Relaxed structures from a DFT study of interstitial O near the interface of amorphous HfO2 on monolayer MoS2

They can include metastable forms and reference structures, such as a clean host or a free molecule. Learned potentials proposed many of the starting structures, and made any amorphous part.

A periodic cell (H16Hf92Mo32O193S64, charge -2), relaxed in HSE06+D3(BJ):
397
Lattice="12.6898 10.9897 0 -12.6898 10.9897 0 0 0 19.6023" pbc="T T T"
S -0.007 9.249 1.108
S -3.308 3.927 1.514
S -0.117 3.912 1.525
S -1.719 6.642 1.454
S 1.503 6.627 1.541
S -4.923 6.677 1.53
S -3.33 9.494 1.495
S 3.061 9.474 1.522
S -4.932 12.204 1.533
S 7.765 12.187 1.525
S -3.316 14.93 1.537
S 6.178 14.945 1.549
S -4.933 17.686 1.546
S -1.725 17.673 1.526
S -0.123 20.428 1.533
S 3.03 3.924 1.599
S 4.581 6.7 1.604
S -9.648 9.446 1.566
S -6.503 9.445 1.566
S 6.186 9.441 1.572
S 9.367 9.446 1.566
S -11.243 12.174 1.565
S -8.097 12.19 1.577
S -1.7 12.176 1.554
S 1.41 12.177 1.563
S 4.598 12.206 1.558
S 10.966 12.18 1.552
S -6.526 14.94 1.567
S -0.129 14.931 1.555
S 3.026 14.934 1.586
S 1.458 17.677 1.558
S 4.594 17.695 1.593
Mo -1.643 8.538 2.893
Mo -3.321 5.771 3.03
Mo -0.133 5.759 3.03
Mo 1.419 8.526 2.971
Mo -0.146 0.265 3.09
Mo -1.724 3.036 3.068
Mo 1.436 3.012 3.114
Mo -6.486 5.781 3.092
Mo 3.03 5.757 3.128
Mo 6.189 5.781 3.103
Mo -8.07 8.529 3.116
Mo -4.894 8.514 3.051
Mo 4.601 8.535 3.104
Mo 7.769 8.521 3.091
Mo -9.671 11.265 3.117
Mo -6.497 11.275 3.095
Mo -3.326 11.299 3.059
Mo -0.161 11.275 3.149
Mo 3.014 11.288 3.085
Mo 6.189 11.281 3.088
Mo 9.355 11.282 3.072
Mo -8.081 14.01 3.128
Mo -4.916 14.03 3.071
Mo -1.732 14.036 3.088
Mo 1.442 14.021 3.115
Mo 4.616 14.025 3.109
Mo 7.785 14.025 3.055
Mo -3.331 16.771 3.061
Mo -0.141 16.768 3.08
Mo 3.029 16.767 3.119
Mo -1.716 19.506 3.06
Mo 1.45 19.508 3.087
S -1.718 6.747 4.495
S -3.237 9.402 4.503
S -0.142 9.394 4.523
S -3.315 3.964 4.589
S -0.156 3.975 4.605
S -4.869 6.7 4.595
S 1.41 6.725 4.582
S 4.612 6.705 4.649
S -9.667 9.427 4.646
S -6.449 9.435 4.63
S 2.973 9.438 4.59
S 9.378 9.427 4.583
S 6.19 9.451 4.639
S -11.279 12.162 4.635
S -4.907 12.199 4.609
S -1.769 12.202 4.628
S 1.432 12.179 4.634
S 4.603 12.185 4.635
S 7.774 12.209 4.606
S 10.932 12.198 4.607
S -6.478 14.937 4.636
S 6.225 14.938 4.621
S -3.329 14.951 4.609
S -0.149 14.952 4.624
S -4.9 17.684 4.621
S -1.749 17.676 4.588
S 1.435 17.684 4.636
S 4.631 17.683 4.647
S -0.138 20.407 4.603
S 3.021 3.934 4.669
S -8.076 12.172 4.654
S 3.036 14.936 4.659
H -3.637 10.092 6.629
H 9.039 10.11 6.668
H -1.275 7.476 6.794
H -1.44 18.402 6.903
H -3.703 3.385 7.078
H -3.752 14.408 7.143
O 11.881 10.666 7.236
O -10.227 13.026 7.182
O -0.626 2.568 7.332
O -0.765 10.666 7.298
O -3.538 10.76 7.313
O 9.136 10.786 7.344
O 2.441 13.01 7.278
O -0.588 18.493 7.337
O -0.496 7.538 7.355
O -0.669 13.577 7.384
H 6.233 16.444 7.421
H 6.304 5.468 7.453
O -6.033 6.317 7.543
Hf -1.966 12.161 7.503
Hf 10.72 12.186 7.51
O 1.584 4.787 7.596
O 6.683 6.348 7.593
O 3.62 6.683 7.588
O 1.554 15.738 7.63
O 3.593 17.604 7.66
O -8.408 9.813 7.797
O -7.359 14.916 7.778
O 5.279 14.878 7.806
O -10.818 9.787 7.917
O 4.285 9.809 7.879
O -3.832 13.839 7.922
O 8.937 13.828 7.876
O 1.898 9.778 8.027
Hf 3.6 4.799 8.224
O -7.546 12.107 8.246
Hf 1.058 2.875 8.29
O -1.64 4.996 8.327
Hf -9.62 11.506 8.275
O 5.128 12.099 8.305
Hf 3.545 15.715 8.297
Hf 3.057 11.505 8.365
Hf 1 13.833 8.386
O -1.736 16.012 8.364
Hf -0.065 20.269 8.363
Hf 0.101 5.862 8.523
O -5.178 9.015 8.453
O 7.522 9.017 8.516
Hf -0.03 9.296 8.455
Hf -9.479 8.245 8.606
Hf 0.054 16.811 8.556
Hf 3.259 8.219 8.693
Hf -6.126 13.615 8.657
Hf 6.545 13.603 8.667
Hf -6.751 10.25 8.838
Hf 5.946 10.25 8.892
O 1.243 18.523 9.026
O 1.302 7.506 9.085
Hf -5.534 7.09 9.229
O -5.22 11.683 9.233
O 1.082 1.153 9.272
O -3.623 6.439 9.348
Hf 7.158 7.096 9.299
O 7.477 11.694 9.257
O -2.022 8.873 9.394
Hf -3.628 10.087 9.374
Hf 9.088 10.091 9.402
O -2.272 11.732 9.416
O 10.453 11.73 9.415
O 1.005 12.1 9.369
O -2.01 19.85 9.386
O 3.001 3.267 9.514
Hf -3.113 4.408 9.538
O 7.457 15.378 9.547
O -3.635 17.44 9.467
O -7.43 8.113 9.556
O 5.247 8.092 9.636
O 2.921 14.192 9.615
O -5.262 15.412 9.597
Hf -3.126 15.409 9.634
O 0.511 15.266 9.885
O 0.706 4.272 9.975
O 3.604 5.657 10.099
O 3.702 16.506 10.187
O -9.52 11.132 10.268
O 0.419 20.731 10.301
O -0.562 6.568 10.363
O 0.443 9.662 10.418
O 3.13 11.152 10.369
O -0.512 17.563 10.442
O -1.578 3.217 10.47
O -6.769 13.551 10.53
O 5.947 13.556 10.545
O -1.614 14.205 10.611
O 3.016 19.261 10.713
O -4.293 8.558 10.804
O -6.895 10.591 10.781
O 5.782 10.607 10.821
Hf -2.541 7.356 10.861
O 3.018 8.273 10.853
O 8.447 8.594 10.86
Hf -2.49 18.366 10.939
O -4.157 13.643 10.999
O 8.567 13.675 11.012
O -6.224 6.239 11.054
O 6.468 6.265 11.118
Hf 0.844 18.979 11.143
Hf 0.895 7.845 11.206
Hf -11.511 11.532 11.155
Hf 2.724 4.098 11.327
O -2.498 5.343 11.313
O -3.83 10.937 11.305
O 8.891 10.986 11.314
Hf 1.129 11.47 11.257
Hf -2.4 12.565 11.316
Hf 10.32 12.605 11.296
Hf 4.583 17.982 11.276
Hf 4.565 6.919 11.392
Hf -5.593 12.091 11.42
Hf 7.108 12.091 11.44
O -2.451 16.361 11.388
Hf 2.959 14.964 11.485
Hf -0.556 4.696 11.562
Hf -5.927 15.189 11.56
Hf 6.856 15.182 11.563
Hf -0.506 15.697 11.632
Hf -8.65 10.222 11.848
O 1.392 5.675 11.949
Hf 4.013 10.215 11.905
O 1.912 2.274 12.032
O 1.517 16.38 11.962
O -1.079 8.221 12.063
O 1.781 13.272 12.135
O -1.063 19.303 12.109
O -0.632 0.781 12.153
O 4.759 4.455 12.2
O -0.696 11.743 12.243
O 4.902 15.232 12.311
O -10.63 10.233 12.426
O -7.518 8.615 12.454
O 5.201 8.622 12.489
O 2.08 10.28 12.594
Hf -4.475 9.325 12.737
Hf 8.29 9.354 12.77
O -3.424 7.428 12.914
O -4.486 4.74 13.044
O -8.163 11.642 13.037
O -5.87 13.483 13.03
O -4.564 15.716 13.039
O -3.415 18.439 12.986
O 1.509 18.884 12.987
O -0.218 3.535 13.089
O 1.333 7.959 13.141
O 4.587 11.656 13.059
O 6.915 13.475 13.053
O 3.768 17.541 13.128
O -5.562 10.942 13.181
O 7.17 10.935 13.197
O 3.688 6.65 13.27
O -2.937 12.733 13.288
O 9.893 12.804 13.293
O -0.383 14.611 13.36
O 9.985 9.891 13.51
O 2.634 4.168 13.617
O -2.807 9.839 13.608
O -0.511 17.181 13.564
O 2.788 15.025 13.699
O -0.598 6.192 13.87
Hf -1.628 8.02 13.931
Hf 1.294 2.644 14.05
Hf 1.818 17.094 13.955
Hf 1.638 6.143 14.084
Hf 11.225 11.402 14.112
Hf -1.619 18.981 14.057
O -6.669 5.984 14.209
O 5.97 6.055 14.201
O -5.564 8.324 14.245
Hf -1.604 11.416 14.204
Hf 1.296 13.614 14.15
Hf -7.64 7.79 14.331
Hf -4.191 14.075 14.301
Hf 8.615 14.11 14.288
Hf 1.627 20.467 14.325
Hf 4.519 4.621 14.39
Hf -4.643 6.386 14.396
Hf 5.028 7.882 14.362
O 7.195 8.387 14.385
Hf -6.81 11.982 14.424
Hf 4.643 15.498 14.448
Hf -4.659 17.339 14.383
Hf 1.524 9.474 14.499
Hf 5.937 11.953 14.454
O -0.413 20.616 14.529
O -0.546 9.634 14.631
O -11.031 11.568 14.577
O 1.621 11.545 14.746
O -9.089 9.213 14.761
O 3.494 9.14 14.903
O -7.946 13.632 15.042
O 4.77 13.52 15.137
Hf -1.116 15.875 15.096
O -2.72 17.233 15.105
O -0.262 1.827 15.296
O -2.726 6.657 15.258
O -0.299 12.828 15.331
O 0.939 15.624 15.291
O 1.437 18.578 15.327
O 0.729 4.671 15.407
O -2.507 14.402 15.391
O -2.402 3.544 15.478
O -4.799 4.623 15.514
O 3.283 5.799 15.538
O 1.234 7.563 15.519
O 7.562 12.899 15.539
O -4.893 15.604 15.527
O 3.455 16.881 15.464
O 5.692 10.336 15.62
O -5.226 12.89 15.591
Hf -1.247 5.228 15.668
O -6.924 10.482 15.724
O 9.923 8.799 15.848
O 10.172 11.644 15.751
O -2.647 11.736 15.809
O 2.208 2.695 16.025
O 2.22 13.624 16.116
O -3.542 9.139 16.248
O -0.717 17.739 16.216
O -4.989 6.986 16.416
O 5.249 7.883 16.381
O -7.457 7.965 16.356
O 7.853 7.035 16.462
O 5.248 4.626 16.569
Hf 7.069 8.984 16.591
O -11.061 9.74 16.579
Hf -11.436 11.77 16.619
O 5.274 15.52 16.575
O 1.601 9.732 16.747
Hf -5.647 9.071 16.755
Hf -8.831 9.601 16.809
Hf 1.196 11.772 16.77
Hf 3.877 9.586 16.886
Hf -1.449 2.187 17.003
O -0.95 6.909 16.985
Hf -1.501 13.268 16.994
Hf -8.516 13.54 17.013
O 8.073 10.624 17.12
Hf 4.196 13.497 17.087
O -0.871 15.254 17.102
Hf -2.521 18.19 17.074
O -9.399 11.621 17.184
Hf 0.818 18.808 17.177
Hf 1.224 4.019 17.304
Hf -5.53 5.135 17.311
Hf 10.241 10.283 17.287
O 12.054 11.174 17.333
O 3.294 11.587 17.321
Hf 1.207 15.065 17.265
Hf -5.529 16.192 17.329
O -0.861 4.181 17.401
Hf -2.967 7.501 17.352
O -0.736 11.253 17.399
Hf 3.776 17.059 17.436
Hf 3.791 6.003 17.464
Hf 0.926 7.786 17.52
Hf -2.711 10.576 17.526
Hf 7.737 12.636 17.507
Hf -5.081 12.755 17.592
O 3.104 7.953 17.823
O -4.799 10.747 17.782
O 1.575 17.004 17.806
O 3.023 18.972 17.75
O 0.545 2.23 17.947
O 1.669 5.941 17.888
O 5.776 12.588 17.862
O -1.085 19.495 17.909
O 3.224 4.014 18.047
O -7.02 12.732 17.959
O 0.471 13.335 17.991
O 3.216 15.079 18.012
O -3.558 5.68 18.133
O 5.643 9.59 18.129
O 9.757 12.362 18.134
O 8.96 8.615 18.213
O -7.275 9.701 18.189
O -3.019 12.641 18.168
O 7.755 14.488 18.163
O -3.522 16.726 18.18
O -5.036 14.606 18.279
H 5.807 10.487 18.449
O -7.058 6.16 18.477
O 5.654 6.17 18.518
O -4.861 8.147 18.484
O -2.2 8.918 18.452
H -7.096 10.605 18.477
H -3.102 4.983 18.606
H -3.181 15.979 18.676
H -6.742 6.991 18.853
H 5.78 6.894 19.133
H 8.895 8.542 19.169
H -4.706 8.764 19.203
O 0.356 8.37 19.4
